First-principles data

Q: What does SevenNet-l3i5+D3(BJ) (machine-learned potential) give for Al5P4As (R3m)?
A: The elastic stiffness c44 is 33.82 GPa.

Q: What does PBE+D3(BJ) give for vanadium tin sulfide (VSnS4) (P3m1) (-2.25% biaxial strain in the (0001) plane, other dimensions held)?
A: The average nearest-neighbour interatomic distance is 2.448 Å, the minimum first-shell distance around S is 2.384 Å and the distance from S to its farthest first-shell neighbor is 2.512 Å.

Task: estimate the DFT (LDA) result for gallium aluminum nitride (GaAlN2) (P3m1) (-1% uniaxial strain along [0001]).
Answer: average electron effective mass 0.27 mₑ

Q: What does DFT (LDA) give for ScTiN2 (P4/mmm)?
A: The mean atomic volume is 10 A^3/atom.

Task: estimate the PET-OMat-S (machine-learned potential) result for tantalum titanium carbide (TaTiC2) (P4/mmm).
Answer: elastic stiffness c44 158.4 GPa, ν_VRH 0.228, polycrystalline P-wave velocity 7.370 km s⁻¹, polycrystalline transverse sound velocity 4.377 km s⁻¹ and θD from the mean sound velocity 653.8 K

Task: estimate the DFT-PBE result for Al2PN (P-4m2).
Answer: bulk modulus B 118 GPa

Task: estimate the PBE+D3(BJ) result for 1T-PtTe2.
Answer: resistivity–mean free path product in the basal plane 14.89 10⁻¹⁶ Ω m² and ρ × λ parallel to the c axis 16.86 10⁻¹⁶ Ω m²

Task: estimate the PET-OMat-S (machine-learned potential) result for nickel ruthenium silicide (NiRu3Si8) (Pm-3m).
Answer: GH 50.90 GPa, Young's modulus (Voigt–Reuss–Hill average) 138.1 GPa, elastic stiffness c11 205.7 GPa, elastic stiffness c12 137.1 GPa, elastic stiffness c44 66.32 GPa and ν_VRH 0.356

Task: estimate the PET-OMat-S (machine-learned potential) result for In4Ga3P6As (R3m).
Answer: bulk modulus B 62 GPa

Q: What does DFT (LDA) give for tantalum tungsten carbide (Ta5WC6) (Cmmm)?
A: The DOS within ~0.4 eV of EF is 0.351 states/eV per atom.

Q: What does SevenNet-l3i5 (machine-learned potential) give for CuZnSSe (P3m1)?
A: The mean atomic volume is 20 A^3/atom.

Q: What does DFT-r2SCAN give for bismuth ruthenium iron oxide (Bi2RuFeO6) (C2/m)?
A: The mean atomic volume is 13 A^3/atom.